Calculated properties

r2SCAN run on Al6 Cr1 Ti1(001) (#123), outermost layer CrAl, subsurface 2 Al and, on the other side, outermost layer 2 Al, subsurface TiAl finished: mean surface energy = 1.75 J/m², mean tensile surface stress averaged over directions = -0.6 N/m
r2SCAN run on Nb1 S2 Sn1 (#194), neutral S vacancy defect, sulfur chemical potential at its upper limit finished: defect formation energy = 3.52 eV
r2SCAN+rVV10 run on C16H6O8Zn2(110) (#15), outermost layer O, subsurface O and H finished: surface energy = 0.53 J/m²
r2SCAN with HSE06 band edges run on CuPdSbS3 (P212121) (remark: only lower bounds) finished: p type limit above valence band = -0.48 eV, n type limit below conduction band = 0.00 eV